## bond cleavage in Si₂Cl₆* giving SiCl₂SiCl₃* + Cl* on Si-terminated C54-TiSi₂(111) after preadsorption of 5.1 I atoms nm⁻², 1.36 nm² cell
rev-vdW-DF2 results
remark: this method missed its lab check on clean surfaces' barriers; the layer rearranges into a higher form than its reference, and a lower one may exist; only an estimate, as no saddle converged; it binds differently on the clean surface
energy of the transition state less that on the clean surface, both relative to the gas: 1.92 eV

## the reaction H2* → 2 H* on Mo(321) precovered with 3.0 (CH3)3CN per nm², 1.67 nm² cell
RPBE//rev-vdW-DF2 results
remark: the layer has a lower arrangement that the search missed; the layer rearranges into a higher form than its reference, and a lower one may exist; the search may have missed a lower arrangement of the layer; the clean surface's cell may differ in width
energy of the transition state less that on the clean surface, both relative to the gas: 0.63 eV

## reaction Ru(C6H6)(chd)* → Ru(cyclo[CH2CHCHCHCHCH])(C6H6)* + H* on Ru(10-15) precovered with 5.9 O per nm², 1.69 nm² cell, chd: 1,3-cyclohexadiene
r2SCAN+rVV10//rev-vdW-DF2 results
remark: the same calculation in rev-vdW-DF2 missed its lab check on clean surfaces' barriers; the barrier may be far too high, as the path may not begin at the reactant's lowest pose; the layer rearranges into a higher form than its reference, and a lower one may exist; the search may have missed a lower arrangement of the layer; the barrier may be too low, as DFT didn't follow the whole path; the clean surface's value is doubtful
energy of the transition state less that on the clean surface, both relative to the gas: 1.24 eV

## elementary step Ni(CH₂CHCH₂)₂(ads) → Ni(CH₂CHCH₂)(CH₂CCH₂)(ads) + H(ads) on SiCl-precovered (8.6 nm⁻²) δ-Ni₂Si(100) with Ni termination, indexed in the b < a < c setting, 1.05 nm² cell
optB88-vdW//rev-vdW-DF2 results
remark: the same calculation in rev-vdW-DF2 missed its lab check on clean surfaces' barriers; the layer has a lower arrangement that the search missed; the surface itself rearranges; the layer rearranges into a higher form than its reference, and a lower one may exist; the barrier may be too low, as DFT didn't follow the whole path; the clean surface was searched harder than the layer; it binds differently on the clean surface
energy of the transition state less that on the clean surface, both relative to the gas: 5.90 eV

## the reaction IrCl3* → IrCl2* + Cl* on Ir(111) precovered with 7.8 Si per nm², 1.03 nm² cell
RPBE//rev-vdW-DF2 results
remark: the surface itself rearranges; the clean surface's value is doubtful
energy of the transition state less that on the clean surface, both relative to the gas: -1.16 eV

## reaction CH3OH* → CH3* + OH* on Rh(211) precovered with 1.7 (MeCp) per nm², 1.78 nm² cell
RPBE//rev-vdW-DF2 results
remark: the layer has a lower arrangement that the search missed; a lower path, on which other bonds change too, may exist; the clean surface's cell may differ in width
energy of the transition state less that on the clean surface, both relative to the gas: 0.25 eV

## surface reaction Si₂Cl₆(a) → 2 SiCl₃(a) on Si-terminated CoSi₂ (111) precovered with 8.1 Cl per square nanometre, 1.12 nm² cell
optB88-vdW//rev-vdW-DF2 results
remark: the same calculation in rev-vdW-DF2 missed its lab check on clean surfaces' barriers; the barrier may be too high, as the path starts above the reactants' lowest state; the layer rearranges into a higher form than its reference, and a lower one may exist; only an estimate, as no saddle converged; the clean surface's value is doubtful; further bonds break past the saddle
energy of the transition state less that on the clean surface, both relative to the gas: 4.42 eV

## reaction Ru(acac)2(CO)2* → Ru(acac)2(CO)* + CO* on Al-terminated RuAl(100) precovered with 22.3 Ru per nm², 1.61 nm² cell, acac: acetylacetonate
r2SCAN+rVV10//rev-vdW-DF2 results
remark: the same calculation in rev-vdW-DF2 missed its lab check on clean surfaces' barriers; may include the slab's own magnetism; the program warned about an electronic state; the search may have missed a lower arrangement of the layer; the clean surface was searched harder than the layer; it binds differently on the clean surface
energy of the transition state less that on the clean surface, both relative to the gas: -2.35 eV

## dissociation of adsorbed TaI₂ into adsorbed TaI and I on the C-covered, Al-terminated Al₃Ta(110) surface (9.3 C nm⁻²), 1.4 nm² cell
optB88-vdW//rev-vdW-DF2 results
remark: the same calculation in rev-vdW-DF2 missed its lab check on clean surfaces' barriers; the layer has a lower arrangement that the search missed; the surface itself rearranges; counts from the reactant's rearranged layer; the top may be too high, as its layer is in a higher form than the reactant's; the search may have missed a lower arrangement of the layer; may include a further rebuilding of the surface
energy of the transition state less that on the clean surface, both relative to the gas: -1.80 eV

## reaction SiH2I2* → SiH2I* + I* on Si-terminated tetragonal MoSi2(112) precovered with 3.6 (Cp) per nm², 1.65 nm² cell
r2SCAN+rVV10//rev-vdW-DF2 results
remark: the same calculation in rev-vdW-DF2 missed its lab check on clean surfaces' barriers; the layer rearranges into a higher form than its reference, and a lower one may exist; the search may have missed a lower arrangement of the layer; the clean surface's cell may differ in width
energy of the transition state less that on the clean surface, both relative to the gas: 1.05 eV

## dissociation of adsorbed SiH₃Cl into adsorbed SiH₃ and Cl on the Br-covered, Si-terminated Mo₃Si(110) surface (7.4 Br nm⁻²), 1.35 nm² cell
r2SCAN+rVV10//rev-vdW-DF2 results
remark: the same calculation in rev-vdW-DF2 missed its lab check on clean surfaces' barriers; the layer rearranges into a higher form than its reference, and a lower one may exist; it binds differently on the clean surface
energy of the transition state less that on the clean surface, both relative to the gas: 2.44 eV